CH$_3$OH* → CH$_3$* + OH* on N(CH$_3$)$_2$/Mo(110) (N(CH$_3$)$_2$ precoverage = 4.5 nm⁻²), in-plane cell area 1.12 nm²
functional: rev-vdW-DF2
remark: this method missed its lab check on clean surfaces' barriers; the layer rearranges into a higher form than its reference, and a lower one may exist; only an estimate, as no saddle converged; it binds differently on the clean surface
energy of the transition state less that on the clean surface, both relative to the gas: 0.42 eV